First-principles data

HSE06 on r2SCAN+rVV10 geometries predicts that wurtzite Zn0.67Mg0.33O with Sr on 16.7% of the cation sites (stress-free, one quasi-random Zn24Mg16Sr8O48 cell, uniform polarization reversal through the layered hexagonal structure) has a calculated electronic band gap (at the transition state) of 3.3 eV.
HSE06 ΔSCF on r2SCAN geometries gives a Ga atom (with a share of the trapped electrons; neighbours O at 1.86, 1.98 and 1.99 Å; nearest metal Zn at 2.36 Å; 3.17 Å from the defect) at interstitial H (charge -1; as a hydroxyl; nearest metals Zn at 2.2 Å, Ga at 2.2 Å, In at 2.7 Å, Zn at 2.8 Å and Ga at 3.1 Å) in amorphous InGaZnO_x (In/Ga/Zn molar ratio 1/2/1) (remark: not checked against measurements; a learned potential made the glass; metals trap two of the electrons, and in HSE06 such forms are almost never as stable as charge +1; without the cell's charged background, about 0.2 eV higher per unit of positive charge) a core-electron binding energy shift ΔCEBE of Ga 2p from the Ga mean in the defect-free film of -0.67 eV.
G0W0@ωB97X-D3(BJ)//ωB97X-D3(BJ) predicts that gaseous Ru(C2Me2)(CO)4 (name: (2-butyne)tetracarbonylruthenium) (remark: not checked against measurements) has an ionization energy of occupied level 1, counted from the highest, degenerate levels grouped of 8.0 eV, an ionization energy of occupied level 2, counted from the highest, degenerate levels grouped of 8.4 eV, an ionization energy of occupied level 3, counted from the highest, degenerate levels grouped of 8.5 eV, an ionization energy of occupied level 4, counted from the highest, degenerate levels grouped of 9.8 eV, an ionization energy of occupied level 5, counted from the highest, degenerate levels grouped of 10.5 eV and an ionization energy of occupied level 6, counted from the highest, degenerate levels grouped of 10.6 eV.
RPBE ΔSCF on r2SCAN+rVV10 geometries gives a Co atom (bonded to 5 C; one of 2 alike) of intact adsorbed dicobalt hexacarbonyl tert-butylacetylene on clean c-TaN(100) with a distorted structure (coverage 0.65 per nm²) (remark: not checked against measurements; the thin slab distorts; the surface is metastable, as it has a lower form; a lower magnetic state wasn't used; partly dissociated, with a bond stretched by over 18%; the slab is probably too thin, so it may be 0.4 eV off; less sure for a transition metal in a compound) a core-level Co 2p3/2 binding-energy shift (relative to Co bonded to 5 C and Co in gaseous CCTBA, after adding the adsorbate-free surface's work function) of -3.63 eV.
HSE06 predicts that a C–La defect pair (C_O–La_Al) in α-alumina (charge +1, spin 1/2, about C1 symmetry, nucleus: O with 3 Al at 1.82 to 2.14 Å, 2.35 Å from the atom with the most spin) (remark: this charge is never the stable one) has a l = 1 component of the spin population in the atom's PAW sphere of 0.105 electrons.
r2SCAN predicts that an O atom (bonded to 3 In and 1 Ga; 3.24 Å from the defect) at interstitial H (charge +1; as a hydroxyl; nearest metals In at 2.3 Å, In at 2.5 Å, In at 2.8 Å, In at 2.8 Å and In at 2.8 Å) in amorphous indium-gallium oxide (2:1 In:Ga) (remark: not checked against measurements; a learned potential made the glass; without the cell's charged background, about 0.2 eV higher per unit of positive charge; with the core hole its sign may differ) has an initial-state oxygen 1s core-electron binding energy minus its mean value in the film without defects of -0.20 eV and a change in the atom's initial-state O 1s binding energy on introducing the defect of -0.06 eV.
r2SCAN+rVV10 predicts that a wurtzite AlN(0001) capacitor with shorted RuAl(110) electrodes (8 cation planes thick, CsCl-type RuAl strained to fit the film, abrupt single-domain model, polarized from bottom to top, with one N vacancy in the outermost layer at the top interface, one per 83 Å², neutral cell, planes counted from the interface that the polarization points away from) (remark: not checked against measurements; the electrode is strained by up to 6.2%; an electrode reconstructed) has an average atoms-in-molecules (AIM) charge per cation in cation layer 1 of 2.39 e, an average atoms-in-molecules (AIM) charge per cation in cation layer 2 of 2.40 e, an average atoms-in-molecules (AIM) charge per cation in cation layer 3 of 2.40 e, an average atoms-in-molecules (AIM) charge per cation in cation layer 4 of 2.40 e, an average atoms-in-molecules (AIM) charge per cation in cation layer 5 of 2.40 e and an average atoms-in-molecules (AIM) charge per cation in cation layer 6 of 2.40 e.
r2SCAN-D4/SMD//B3LYP-D4 with 12 explicit outer waters gives the aqueous equilibrium [Sn(H2O)5]²⁺ + C10H12N2O8⁴⁻ ⇌ [Sn(C10H12N2O8)]²⁻ + 5 H2O (ligand, in any protonation state: ethylenediaminetetraacetate) (remark: the same calculation in ωB97M-V/SMD missed its lab check; the method's mean absolute error on like measurements is 2.9 log units) a base-10 logarithm of the binding constant K at 25 °C of 31.1.
r2SCAN gives Co incorporated on the Hf sublattice (Co_Hf) in t-hafnium oxide a no. of unpaired e⁻ (charge +6) of 3, a no. of unpaired e⁻ (charge +4) of 1, a no. of unpaired e⁻ (charge -1) of 4, a no. of unpaired e⁻ (charge -2) of 3 and a no. of unpaired e⁻ (charge -4) of 1.
r2SCAN+rVV10 predicts that CHF3 adsorbed on hydroxylated β-Ga2O3(010), with 5.8 terminal OH and 5.8 bridging OH per nm² (coverage 0.73 per nm², intact) has a net Bader charge of the adsorbate of -0.03 e and an E_vac(after adsorption) − E_vac(before adsorption) of 0.15 eV.
HSE06 gives a Ge–Sn defect pair (Ge_Si–Sn_Si) in alpha-quartz silica in P3_221 (net spin 1 μB at charge -1 and 0 μB at charge -2) (remark: the same atoms are lower as another defect; such energies were too low in their lab check) an optical ionization energy (vertical) for electron detrapping from charge -2 of 2.86 eV and a vertical transition energy for radiative hole capture, initial charge state -2 of 4.96 eV.
transition-state theory on r2SCAN+rVV10 gives one Ar atom in amorphous WO3 (at one cell's bottleneck, centred 3.4 Å from the nearest atom of the undisturbed glass, closest contact Ar to O 3.40 Å) (remark: not checked against measurements; a learned potential made the glass; its cells are open ones, with large voids; may hold only below about 10^5 Pa; one of the path's saddles is unconfirmed, so the barrier may be too low; uncertain by an order of magnitude or more; a real film may be far more permeable) a log₁₀ gas permeability in mol·m/(m²·s·Pa), that cell, dilute limit, 25 °C of -11.0.
r2SCAN on r2SCAN+rVV10 geometries gives the reaction Si-O + HCl → Si-Cl + H-O of one molecule with one Si-O bond in glassy MgSiO3 (at one 1.6 Å bond picked as typical, with the attacked Si bonded to 4 O, and the leaving O to 1 Si and 2 Mg at angles of 103° and 137° to the bond) (remark: the same calculation in r2SCAN+rVV10 missed its lab check on reaction energies; a learned potential made the glass; other bonds change too; the search is unsure in glasses with a metal; the molecule splits at another bond first; counted from a lower form of the glass) a reaction energy ΔE referenced to the isolated molecule and the bare glass, negative if favorable of 0.66 eV.
LDA predicts that zinc-blende-type AlN alloyed with Ga and Gd at cation fractions of 8.33% and 8.33%, respectively (stress-free, one quasi-random Al40Ga4Gd4N48 cell) (remark: not checked against measurements) has an energy relative to the wurtzite-type (B4) structure of 46.5 meV per formula unit.
rev-vdW-DF2 predicts that an ordered monolayer of the thiol C6H6S (R-SH → RS* + H*, R = phenyl, H* on a surface anion) on clean rutile SnO2 (110) surface (3.11 molecules per nm², 2 per cell) (remark: this kind of calculation missed its lab check; sensitive to the slab's thickness) has a SAM thickness (uncoated surface's top atom to molecules' top atom, H atoms excluded) of 4.1 Å.
PBE0-D3(BJ)/SMD//B3LYP-D4 gives the aqueous cleavage of the Si-Cl bond of Si(SiH3)3-Cl (a cluster model of silicon after a halogen's etch) by acid hydrolysis with H3O⁺ (4 further explicit waters, etchant at 1 mol/L, associative path) (remark: this method missed its lab check; probably too high, as the hydronium must stay beside the bond) a Gibbs free energy of association of the separated reactants into the reactant complex at 25 °C of 31.9 kJ mol⁻¹, a Gibbs free energy of the intermediate (adduct) relative to the separated reactants at 25 °C of 47.8 kJ mol⁻¹, a ΔG(separated reactants → TS2) for Si–Cl bond cleavage with 2 transfers of H at 25 °C of 51.7 kJ mol⁻¹ and a G(product complex) − G(separated reactants) at 25 °C of 40.6 kJ mol⁻¹.
r2SCAN+rVV10//rev-vdW-DF2 predicts that CH4 on Al3Ta(110) with Al termination and an Ta precoverage of 17.9 per nm² (1.4 nm² cell) (remark: the same calculation in rev-vdW-DF2 missed its lab check on clean surfaces) has a binding energy to the surface (negative if bound) of -0.42 eV.
LAK ΔSCF on r2SCAN geometries predicts that a Ga atom (neighbours O at 1.82, 1.82, 1.87 and 1.87 Å; nearest metal Ga at 2.88 Å; 3.35 Å from the defect) at interstitial H (charge +1; as a hydroxyl; nearest metals Ga at 2.5 Å, Ga at 2.6 Å, In at 2.7 Å, Ga at 3.2 Å and Ga at 3.4 Å) in amorphous indium-gallium oxide (1:5 In:Ga) (remark: not checked against measurements; a learned potential made the glass; includes a lasting rearrangement of the glass; without the cell's charged background, about 0.2 eV higher per unit of positive charge) has a core-electron binding energy shift ΔCEBE of Ga 2p from the Ga mean in the defect-free film of 0.21 eV.
HISS + one-dimensional multiphonon theory with HSE06 coupling predicts that Ga on In's site next to a vacancy of In in bixbyite In2O3 in Ia-3 (on the In site with 6 O neighbours at a mean 2.19 Å and the In site with 6 O neighbours at a mean 2.19 Å, net spin 1 μB at charge -2 and 0 μB at charge -3, in a metastable form at charge -3) (remark: one charge is never the lowest (negative U); such values missed their lab check badly, and real capture can be far faster) has an electron capture cross-section σn at 300 K via direct multiphonon emission, defect charge q = -2 before capture of 1.3e-17 cm².
RPBE//rev-vdW-DF2 predicts that Mo(N(CH3)2)3* on Mo(321) with a preadsorbed O coverage of 13.2 nm⁻² (1.67 nm² cell) (remark: the same calculation in rev-vdW-DF2 missed its lab check on clean surfaces; the layer has a lower arrangement that the search missed) has a formation energy relative to Mo(s), CH4(g), NH3(g) and H2(g) of 6.75 eV.
HSE06-D3(BJ)//r2SCAN+rVV10 predicts that the etch reaction SnF4(s) + 4 H2(g) → SnH4(g) + 4 HF(g) of bulk crystalline SnF4 in I4/mmm (remark: only r2SCAN+rVV10 has a lab check's verdict) has an energy of the overall reaction per atom removed of 2.55 eV.
rev-vdW-DF2 predicts that the reaction SiHCl3* → SiHCl2* + Cl* on Si-terminated NbSi2(10-12) precovered with 9.1 Cl per nm² (1.53 nm² cell) (remark: this method missed its lab check on clean surfaces' barriers; the layer has a lower arrangement that the search missed; the surface itself rearranges; counts from the reactant's rearranged layer; the top may be too high, as its layer is in a higher form than the reactant's; the search may have missed a lower arrangement of the layer; may include a further rebuilding of the surface; the clean surface's value is doubtful; it binds differently on the clean surface) has a ΔΔE_TS (covered − clean, each vs. gas phase) of 2.16 eV.
r2SCAN predicts that an O atom (bonded to 1 Ga and 3 Zn; 3.87 Å from the defect) at an O vacancy (charge +2; the missing O was bonded to 4 Zn; nearest metals Zn at 1.9 Å, Zn at 2.0 Å, Zn at 2.3 Å, Zn at 2.4 Å and Ga at 2.9 Å) in amorphous Ga-Zn oxide (Ga:Zn = 1:5) (remark: such values missed their lab check; a learned potential made the glass) has a ¹⁷O quadrupolar coupling constant C_Q of 3.19 MHz and an asymmetry parameter η of the electric field gradient tensor of 0.71.
G0W0@ωB97X-D3(BJ)//ωB97X-D3(BJ) gives gaseous InMe3(NMe3) (name: trimethyl(trimethylamine)indium) (remark: not checked against measurements) an ionization energy of occupied level 14, counted from the highest, degenerate levels grouped of 22.5 eV, an ionization energy of occupied level 15, counted from the highest, degenerate levels grouped of 22.8 eV, an ionization energy of occupied level 16, counted from the highest, degenerate levels grouped of 23.7 eV and an ionization energy of occupied level 17, counted from the highest, degenerate levels grouped of 29.5 eV.
PBEsol on HSE06 geometries predicts that a Cl–Hf defect pair (Cl_O–Hf_Zr) in monoclinic zirconia (charge 0, spin 1/2, on the O site with 3 Zr at a mean 2.09 Å, about C1 symmetry, nucleus: Cl with 1 Hf at 2.42 Å, 2 Zr at 2.44 to 2.59 Å and 3 O at 2.65 to 2.70 Å, part of the defect, 2.44 Å from the atom with the most spin) (remark: the sign means little, as η is near 1) has an eQV_zz/h for ³⁵Cl of 10.2 MHz.
rev-vdW-DF2 predicts that decomposition of adsorbed CCCHCHCC to adsorbed CCHCHCC and adsorbed atomic carbon on the Rh(100) surface (remark: this method missed its lab check) has a forward activation barrier from the adsorbed reactant of 1.32 eV.
HSE06 predicts that a near-interface V_Ge at SiO2/relaxed Si0.25Ge0.75(001) (3.3 Å into the Si0.25Ge0.75 from interface 2, at a site bonded to 3 Ge + 1 Si) (remark: one site in one model; one charge is only metastable; a nearby site is lower; a lower state of another sort isn't counted; this method missed its lab check; includes rebonding) has a defect transition level above the valence band of Si0.25Ge0.75 for charge +1 → 0, without lattice relaxation after the transition of -0.03 eV, a relaxation energy after the vertical transition from charge +1 to 0 of 0.22 eV, a defect transition level above the valence band of Si0.25Ge0.75 for charge 0 → +1, without lattice relaxation after the transition of -0.50 eV, a relaxation energy after the vertical transition from charge 0 to +1 of 0.25 eV and an offset ΔQ of the potential energy minima in the configuration coordinate diagram, +1/0 of 5.5 amu^½ Å.
r2SCAN gives polar orthorhombic (Pca21) Hf0.5Zr0.5O2 with Er on 6.25% of the cation sites and compensating vacancies on 1.56% of the O sites ((001) film at 0% biaxial strain, one quasi-random Hf15Zr15Er2O63 cell, uniform polarization reversal through the tetragonal structure) (remark: the same calculation in r2SCAN+rVV10 missed its lab check; real films switch at far lower fields) an intrinsic coercive field from the maximum slope of the switching path, forward of 10.5 MV/cm and a theoretical intrinsic coercivity from the steepest slope of the polarization-reversal path, backward of 9.1 MV/cm.
HISS + one-dimensional multiphonon theory with HSE06 coupling gives Ir incorporated on the Ti sublattice (Ir_Ti) in tetragonal strontium titanate (net spin 3 μB at charge +2 and 2 μB at charge +1) (remark: depends on the cell's size; may include a distortion of the host itself; from an extrapolated curve; other routes probably dominate; such values missed their lab check badly, and real capture can be far faster) an electron capture cross-section σn at 300 K via direct multiphonon emission, defect charge q = +2 before capture of 1.1e-20 cm².
PBEsol on HSE06 geometries gives Se on Si's site next to interstitial F in diamond cubic Si in Fd-3m (charge 0, spin 1/2, about Cs symmetry, nucleus: Si with 1 F at 1.62 Å and 3 Si at 2.32 to 2.33 Å, 4.44 Å from the atom with the most spin) (remark: probably depends on the cell's size; sensitive to the k-mesh) a Voronoi spin population of the atom of 0.020 electrons.
HSE06 ΔSCF on r2SCAN geometries predicts that a Si–O defect pair (Si_C–O_i) in 4H-silicon carbide in P6_3mc (4H polytype, charge 0, on the C site with 4 Si at 1.89 Å, atom: Si with 1 O at 1.61 Å and 3 Si at 2.11 to 2.14 Å, part of the defect) (remark: such values missed their lab check; the frozen core may make Si's shifts 10 to 20% too large) has a Si 2p binding energy minus its site-averaged value in the defect-free lattice of -2.27 eV.
HISS gives a Ga–vacancy defect pair (Ga_Zn–V_Zn) in IGZO (InGaZnO4) in P2/m (with its cations ordered, net spin 1 μB at charge +2 and 0 μB at charge +1) (remark: one charge is never the lowest (negative U)) a generalized coordinate change ΔQ, charge states +2/+1 of 3.09 amu^½ Å and a maximum displacement of any atom between the q = +2 and q = +1 geometries of 0.26 Å.